Computed values

[r²SCAN+rVV10] tetragonal (P42/nmc) HfO2 with Sc on 6.25% of the cation sites and W on 3.12% of the cation sites, stress-free, one quasi-random Hf29Sc2WO64 cell: mean bond length of W = 1.843 Å